Calculated properties

anatase TiO2 with 2 Bi for Ti and 1 O vacancy in 12 formula units, lowest arrangement found, stress-free, space group P1, the ideal anatase cell's axes a ≤ b
functional: LDA
remark: the same calculation in r2SCAN+rVV10 missed its lab check; the anatase cell is partly reconstructed
ω_soft (E ∥ a): 276 cm-1
soft TO mode frequency for E ∥ b: 473 cm-1
frequency of the c-polarised soft phonon: 316 cm-1
soft-mode fraction of the ionic dielectric tensor component ε_ion,aa: 0.13
soft-mode fraction of the ionic dielectric constant along b: 0.09
soft-mode share of the c-axis lattice permittivity: 0.08

Lu-substituted rutile TiO2 (16-f.u. supercell, 2 Lu_Ti, 1 oxygen vacancy), most stable configuration found, cell and ions fully relaxed, P1 symmetry, ideal rutile axes (a ≤ b)
functional: r2SCAN+rVV10
remark: this method missed its lab check; the rutile cell can't hold a distortion that may lower it; the cell is polar, so this may be a frozen ferroelectric's response; undoped rutile TiO2 comes out much too soft
ω_soft (E ∥ a): 141 cm-1
soft TO mode frequency for E ∥ b: 141 cm-1
frequency of the c-polarised soft phonon: 51 cm-1
soft-mode fraction of the ionic dielectric tensor component ε_ion,aa: 0.13
soft-mode fraction of the ionic dielectric constant along b: 0.10
soft-mode share of the c-axis lattice permittivity: 0.57

oxygen-deficient Ga-doped rutile TiO2 (4 Ti-site Ga and 2 O vacancies in 8 f.u.), most stable configuration found, cell and ions fully relaxed, P1 symmetry, ideal rutile axes (a ≤ b)
functional: PBEsol
remark: the same calculation in r2SCAN+rVV10 missed its lab check; the rutile cell is probably only metastable; undoped rutile TiO2 comes out much too soft
ω_soft (E ∥ a): 230 cm-1
soft TO mode frequency for E ∥ b: 97 cm-1
frequency of the c-polarised soft phonon: 349 cm-1
soft-mode fraction of the ionic dielectric tensor component ε_ion,aa: 0.15
soft-mode fraction of the ionic dielectric constant along b: 0.14
soft-mode share of the c-axis lattice permittivity: 0.16

RP-phase Sr5Ti4O13, (001) film at +1% biaxial strain, space group Cmc21, the ideal Ruddlesden-Popper cell's axes a ≤ b
functional: r2SCAN+rVV10
remark: this method missed its lab check; functionals disagree on how polar it is; the cell is polar, so this may be a frozen ferroelectric's response; its symmetry isn't settled; r2SCAN+rVV10 missed a lab check of how strain shifts anatase's soft mode
ω_soft (E ∥ a): 81 cm-1
soft TO mode frequency for E ∥ b: 81 cm-1
frequency of the c-polarised soft phonon: 172 cm-1
soft-mode fraction of the ionic dielectric tensor component ε_ion,aa: 0.60
soft-mode fraction of the ionic dielectric constant along b: 0.60
soft-mode share of the c-axis lattice permittivity: 0.20

anatase TiO2:Be,W (1 Be and 1 W at Ti sites, 8-formula-unit cell), lowest-energy configuration found, zero stress, space group P1, axes of the ideal anatase cell with a ≤ b
functional: PBEsol
remark: the same calculation in r2SCAN+rVV10 missed its lab check; the cell is polar, so this may be a frozen ferroelectric's response
ω_soft (E ∥ a): 214 cm-1
soft TO mode frequency for E ∥ b: 221 cm-1
frequency of the c-polarised soft phonon: 333 cm-1
soft-mode fraction of the ionic dielectric tensor component ε_ion,aa: 0.14
soft-mode fraction of the ionic dielectric constant along b: 0.14
soft-mode share of the c-axis lattice permittivity: 0.27

perovskite SrTiO3:C (1 C_Ti per 4 f.u.), stress-free, space group P1, pseudocubic axes a ≤ b ≤ c
functional: LDA
remark: the same calculation in r2SCAN+rVV10 missed its lab check; the cell is polar, so this may be a frozen ferroelectric's response; omits the quantum motion that keeps real SrTiO3 non-polar
ω_soft (E ∥ a): 207 cm-1
soft TO mode frequency for E ∥ b: 74 cm-1
frequency of the c-polarised soft phonon: 64 cm-1
soft-mode fraction of the ionic dielectric tensor component ε_ion,aa: 0.20
soft-mode fraction of the ionic dielectric constant along b: 0.22
soft-mode share of the c-axis lattice permittivity: 0.21

perovskite compound BaCeO3, orthorhombic Pnma, fully relaxed, pseudocubic setting with a ≤ b ≤ c
functional: r2SCAN+rVV10
remark: this method missed its lab check
ω_soft (E ∥ a): 93 cm-1
soft TO mode frequency for E ∥ b: 106 cm-1
frequency of the c-polarised soft phonon: 106 cm-1
soft-mode fraction of the ionic dielectric tensor component ε_ion,aa: 0.10
soft-mode fraction of the ionic dielectric constant along b: 0.17
soft-mode share of the c-axis lattice permittivity: 0.17

perovskite SrHfO3 with 2 Ca for Sr in 8 formula units, one quasi-random cell, stress-free, space group P21/m, pseudocubic axes a ≤ b ≤ c
functional: LDA
remark: the same calculation in r2SCAN+rVV10 missed its lab check
ω_soft (E ∥ a): 94 cm-1
soft TO mode frequency for E ∥ b: 103 cm-1
frequency of the c-polarised soft phonon: 191 cm-1
soft-mode fraction of the ionic dielectric tensor component ε_ion,aa: 0.11
soft-mode fraction of the ionic dielectric constant along b: 0.12
soft-mode share of the c-axis lattice permittivity: 0.15

rutile TiO2 codoped with 1 La_Ti and 1 F_O per 16 f.u., minimum-energy configuration among those examined, no residual stress, sp. gr. Cm, rutile parent-cell axes (a ≤ b)
functional: r2SCAN+rVV10
remark: this method missed its lab check; the rutile cell is partly reconstructed; the rutile cell can't hold a distortion that may lower it; the cell is polar, so this may be a frozen ferroelectric's response; undoped rutile TiO2 comes out much too soft
ω_soft (E ∥ a): 55 cm-1
soft TO mode frequency for E ∥ b: 55 cm-1
frequency of the c-polarised soft phonon: 62 cm-1
soft-mode fraction of the ionic dielectric tensor component ε_ion,aa: 0.41
soft-mode fraction of the ionic dielectric constant along b: 0.35
soft-mode share of the c-axis lattice permittivity: 0.32

perovskite-phase BaTiO3 with 1 nitrogen and 1 fluorine co-substituted for oxygen in every 8 formula units, most favorable arrangement found, cell and ions relaxed, space group Cm (No. 8), referred to pseudo-cubic axes a ≤ b ≤ c
functional: LDA
remark: the same calculation in r2SCAN+rVV10 missed its lab check; the cell is polar, so this may be a frozen ferroelectric's response
ω_soft (E ∥ a): 52 cm-1
soft TO mode frequency for E ∥ b: 52 cm-1
frequency of the c-polarised soft phonon: 167 cm-1
soft-mode fraction of the ionic dielectric tensor component ε_ion,aa: 0.49
soft-mode fraction of the ionic dielectric constant along b: 0.49
soft-mode share of the c-axis lattice permittivity: 0.31

TiO2 in the rutile structure with Ti partially replaced by In and V (1 and 1, respectively, in 8 formula units), most stable configuration found, cell and ions fully relaxed, P1 symmetry, ideal rutile axes (a ≤ b)
functional: LDA
remark: the same calculation in r2SCAN+rVV10 missed its lab check; the cell is polar, so this may be a frozen ferroelectric's response; undoped rutile TiO2 comes out much too soft
ω_soft (E ∥ a): 201 cm-1
soft TO mode frequency for E ∥ b: 181 cm-1
frequency of the c-polarised soft phonon: 195 cm-1
soft-mode fraction of the ionic dielectric tensor component ε_ion,aa: 0.25
soft-mode fraction of the ionic dielectric constant along b: 0.18
soft-mode share of the c-axis lattice permittivity: 0.26

perovskite SrTiO3:Ba (1 Ba_Sr per 4 f.u.), Pm phase under (001) epitaxial strain of +3%, referred to pseudocubic axes a ≤ b
functional: LDA
remark: the same calculation in r2SCAN+rVV10 missed its lab check; for one orientation of the dopants; the cell is polar, so this may be a frozen ferroelectric's response; r2SCAN+rVV10 missed a lab check of how strain shifts anatase's soft mode; omits the quantum motion that keeps real SrTiO3 non-polar
ω_soft (E ∥ a): 141 cm-1
soft TO mode frequency for E ∥ b: 76 cm-1
frequency of the c-polarised soft phonon: 131 cm-1
soft-mode fraction of the ionic dielectric tensor component ε_ion,aa: 0.25
soft-mode fraction of the ionic dielectric constant along b: 0.15
soft-mode share of the c-axis lattice permittivity: 0.12

perovskite compound GdAlO3, orthorhombic Pnma, fully relaxed, pseudocubic setting with a ≤ b ≤ c
functional: PBEsol
remark: the same calculation in r2SCAN+rVV10 missed its lab check
ω_soft (E ∥ a): 208 cm-1
soft TO mode frequency for E ∥ b: 211 cm-1
frequency of the c-polarised soft phonon: 211 cm-1
soft-mode fraction of the ionic dielectric tensor component ε_ion,aa: 0.63
soft-mode fraction of the ionic dielectric constant along b: 0.32
soft-mode share of the c-axis lattice permittivity: 0.32

SrTiO3/CaHfO3 superlattice (perovskite structure, (110) orientation), 1 and 1 cation planes in turn, stress-free, space group Ccc2, pseudocubic axes a ≤ b
functional: PBEsol
remark: the same calculation in r2SCAN+rVV10 missed its lab check; the cell is polar, so this may be a frozen ferroelectric's response; omits the quantum motion that keeps real SrTiO3 non-polar
ω_soft (E ∥ a): 85 cm-1
soft TO mode frequency for E ∥ b: 85 cm-1
frequency of the c-polarised soft phonon: 124 cm-1
soft-mode fraction of the ionic dielectric tensor component ε_ion,aa: 0.11
soft-mode fraction of the ionic dielectric constant along b: 0.11
soft-mode share of the c-axis lattice permittivity: 0.11

rutile TiO2 with 1 Ge for Ti in 8 formula units, (001) film at 0% biaxial strain, space group C2/m, the ideal rutile cell's axes a ≤ b
functional: PBEsol
remark: the same calculation in r2SCAN+rVV10 missed its lab check; r2SCAN+rVV10 missed a lab check of how strain shifts anatase's soft mode; undoped rutile TiO2 comes out much too soft
ω_soft (E ∥ a): 67 cm-1
soft TO mode frequency for E ∥ b: 67 cm-1
frequency of the c-polarised soft phonon: 96 cm-1
soft-mode fraction of the ionic dielectric tensor component ε_ion,aa: 0.34
soft-mode fraction of the ionic dielectric constant along b: 0.34
soft-mode share of the c-axis lattice permittivity: 0.57

anatase TiO2 co-doped with 1 P on Ti and 1 N on O sites per 8 formula units, lowest-energy configuration found, zero stress, space group P1, axes of the ideal anatase cell with a ≤ b
functional: LDA
remark: the same calculation in r2SCAN+rVV10 missed its lab check; the cell is polar, so this may be a frozen ferroelectric's response
ω_soft (E ∥ a): 142 cm-1
soft TO mode frequency for E ∥ b: 103 cm-1
frequency of the c-polarised soft phonon: 329 cm-1
soft-mode fraction of the ionic dielectric tensor component ε_ion,aa: 0.17
soft-mode fraction of the ionic dielectric constant along b: 0.13
soft-mode share of the c-axis lattice permittivity: 0.12

perovskite compound SrTiO3, (001) film at +1% biaxial strain, space group Ima2, pseudocubic axes a ≤ b
functional: LDA
remark: the same calculation in r2SCAN+rVV10 missed its lab check; the cell is polar, so this may be a frozen ferroelectric's response; its symmetry isn't settled; r2SCAN+rVV10 missed a lab check of how strain shifts anatase's soft mode; omits the quantum motion that keeps real SrTiO3 non-polar
ω_soft (E ∥ a): 19 cm-1
soft TO mode frequency for E ∥ b: 19 cm-1
frequency of the c-polarised soft phonon: 60 cm-1
soft-mode fraction of the ionic dielectric tensor component ε_ion,aa: 0.61
soft-mode fraction of the ionic dielectric constant along b: 0.63
soft-mode share of the c-axis lattice permittivity: 0.15

perovskite CaTiO3 with 5 Hf for Ti in 8 formula units, one quasi-random cell, stress-free, space group P1, pseudocubic axes a ≤ b ≤ c
functional: r2SCAN+rVV10
remark: this method missed its lab check; the cell is polar, so this may be a frozen ferroelectric's response
ω_soft (E ∥ a): 194 cm-1
soft TO mode frequency for E ∥ b: 97 cm-1
frequency of the c-polarised soft phonon: 126 cm-1
soft-mode fraction of the ionic dielectric tensor component ε_ion,aa: 0.25
soft-mode fraction of the ionic dielectric constant along b: 0.11
soft-mode share of the c-axis lattice permittivity: 0.08

perovskite compound CaHfO3, orthorhombic Pnma film, (110) epitaxy, isotropic in-plane strain +2%, pseudocubic axes b ≥ a
functional: LDA
remark: the same calculation in r2SCAN+rVV10 missed its lab check; r2SCAN+rVV10 missed a lab check of how strain shifts anatase's soft mode
ω_soft (E ∥ a): 169 cm-1
soft TO mode frequency for E ∥ b: 169 cm-1
frequency of the c-polarised soft phonon: 82 cm-1
soft-mode fraction of the ionic dielectric tensor component ε_ion,aa: 0.15
soft-mode fraction of the ionic dielectric constant along b: 0.15
soft-mode share of the c-axis lattice permittivity: 0.45

perovskite compound CdZrO3, relaxed to zero stress, R3c symmetry, referred to the pseudocubic cell with a ≤ b ≤ c
functional: LDA
remark: the same calculation in r2SCAN+rVV10 missed its lab check
ω_soft (E ∥ a): 191 cm-1
soft TO mode frequency for E ∥ b: 191 cm-1
frequency of the c-polarised soft phonon: 190 cm-1
soft-mode fraction of the ionic dielectric tensor component ε_ion,aa: 0.11
soft-mode fraction of the ionic dielectric constant along b: 0.11
soft-mode share of the c-axis lattice permittivity: 0.19

RP-phase Sr2TiO4, film orientation: (001), biaxial strain: +0.5%, space group: I4/mmm, axes: ideal Ruddlesden-Popper cell with a ≤ b
functional: LDA
remark: the same calculation in r2SCAN+rVV10 missed its lab check; r2SCAN+rVV10 missed a lab check of how strain shifts anatase's soft mode
ω_soft (E ∥ a): 124 cm-1
soft TO mode frequency for E ∥ b: 124 cm-1
frequency of the c-polarised soft phonon: 224 cm-1
soft-mode fraction of the ionic dielectric tensor component ε_ion,aa: 0.80
soft-mode fraction of the ionic dielectric constant along b: 0.80
soft-mode share of the c-axis lattice permittivity: 0.31

rutile TiO2 with 1 Er for Ti and 1 Ta for Ti in 8 formula units, lowest arrangement found, stress-free, space group Cm, the ideal rutile cell's axes a ≤ b
functional: r2SCAN+rVV10
remark: this method missed its lab check; the cell is polar, so this may be a frozen ferroelectric's response; undoped rutile TiO2 comes out much too soft
ω_soft (E ∥ a): 26 cm-1
soft TO mode frequency for E ∥ b: 26 cm-1
frequency of the c-polarised soft phonon: 87 cm-1
soft-mode fraction of the ionic dielectric tensor component ε_ion,aa: 0.39
soft-mode fraction of the ionic dielectric constant along b: 0.39
soft-mode share of the c-axis lattice permittivity: 0.42

perovskite SrTiO3:Ba (3 Ba_Sr per 4 f.u.), lowest arrangement found, (001) film at -2% biaxial strain, space group P4mm, pseudocubic axes a ≤ b
functional: LDA
remark: the same calculation in r2SCAN+rVV10 missed its lab check; for one orientation of the dopants; the cell is polar, so this may be a frozen ferroelectric's response; r2SCAN+rVV10 missed a lab check of how strain shifts anatase's soft mode; omits the quantum motion that keeps real SrTiO3 non-polar
ω_soft (E ∥ a): 132 cm-1
soft TO mode frequency for E ∥ b: 132 cm-1
frequency of the c-polarised soft phonon: 174 cm-1
soft-mode fraction of the ionic dielectric tensor component ε_ion,aa: 0.11
soft-mode fraction of the ionic dielectric constant along b: 0.11
soft-mode share of the c-axis lattice permittivity: 0.31

perovskite LaAlO3, stress-free, space group Imma, pseudocubic axes a ≤ b ≤ c
functional: r2SCAN+rVV10
remark: this method missed its lab check; its symmetry isn't settled
ω_soft (E ∥ a): 178 cm-1
soft TO mode frequency for E ∥ b: 173 cm-1
frequency of the c-polarised soft phonon: 173 cm-1
soft-mode fraction of the ionic dielectric tensor component ε_ion,aa: 0.79
soft-mode fraction of the ionic dielectric constant along b: 0.43
soft-mode share of the c-axis lattice permittivity: 0.42